Simulation summary

Task: estimate the r2SCAN+rVV10 result for perovskite CaTiO₃ with 1 K for Ca and 1 Nb for Ti per 8 formula units (one SQS supercell, lattice and ions fully relaxed) (remark: not checked against measurements; the perovskite cell's tilts and polarity may come from its cation order).
Answer: energy relative to 0.875 perovskite CaTiO3 + 0.125 perovskite KNbO3 85.5 meV per formula unit